Simulation summary

According to r2SCAN, static, by perturbation theory, Si3As2O9 [P-62c] has a largest zero-frequency second-harmonic coefficient d for co-polarized fields of 1.09 pm/V and a static powder d_eff of 0.75 pm/V.

According to r2SCAN, static, by perturbation theory, Si4As2O11 [P1] has a largest zero-frequency second-harmonic coefficient d for co-polarized fields of 1.36 pm/V and a static powder d_eff of 0.78 pm/V.

According to r2SCAN, static, by perturbation theory, Zn2GeSe4 [I-42m, #121] has a largest zero-frequency second-harmonic coefficient d for co-polarized fields of 47.90 pm/V and a static powder d_eff of 35.06 pm/V.

According to the static χ⁽²⁾, static, by perturbation theory, Mg3GeSb4B4F34 [R-3, #148] has a largest zero-frequency second-harmonic coefficient d for co-polarized fields of 0.00 pm/V and a static powder d_eff of 0.00 pm/V.